MS-B86bl run on ZrGa2In (P4/mmm) finished: mean atomic volume = 18.9 Å³/atom
PET-OMAD-S+D3(BJ) (machine-learned potential) run on ordered Ba0.75Sr0.25C2 (C2, No. 5) finished: mean atomic volume = 20.9 Å³/atom